First-principles data

Crystal & Symmetry & System & Functional & Remark & Result \\
\hline
β-Ga2O3 & C2/m, monoclinic & Ga-site Pd (Pd_Ga), 1×10²⁰ defects per cm³ on octahedral gallium sites, each of charge +1, ignoring scattering by free electrons and holes & PBEsol (partly with r2SCAN force constants) + T-matrix and Boltzmann transport & the same calculation in r2SCAN missed its lab check on dopants that give free carriers; the longest shear waves are probably too slow & mean phonon-defect scattering rate τ⁻¹ at 1 THz from the mass perturbation VM alone 0.027 ns⁻¹ \\
rhombohedral ZnInGaO4 (zinc indium gallium oxide) & R3m, rhombohedral & Ga-site Co (Co_Ga), ordered structure, neutral charge state, 2 unpaired electrons, defect concentration 1×10²⁰ cm⁻³ & HSE06 (partly with r2SCAN force constants) + T-matrix and Boltzmann transport & the same calculation in r2SCAN missed its lab check; leaves out scattering by the defect's spin or reorientation; the real, disordered material conducts heat much less well & mean phonon-defect scattering rate τ⁻¹ at 1.5 THz from the mass perturbation VM alone 0.012 ns⁻¹ \\
c-BN & - & N-site Cl (Cl_N), 1 × 10²⁰ neutral defects per cubic centimeter & r2SCAN + T-matrix and Boltzmann transport & this method missed its lab check & mean phonon-defect scattering rate τ⁻¹ at 3 THz from the mass perturbation VM alone 0.069 ns⁻¹; mean phonon-defect scattering rate τ⁻¹ at 4 THz from the mass perturbation VM alone 0.24 ns⁻¹; mean phonon-defect scattering rate τ⁻¹ at 6 THz from the mass perturbation VM alone 1.5 ns⁻¹; mean phonon-defect scattering rate τ⁻¹ at 8 THz from the mass perturbation VM alone 7.0 ns⁻¹; mean phonon-defect scattering rate τ⁻¹ at 12 THz from the mass perturbation VM alone 99 ns⁻¹; mean phonon-defect scattering rate τ⁻¹ at 16 THz from the mass perturbation VM alone 82 ns⁻¹ \\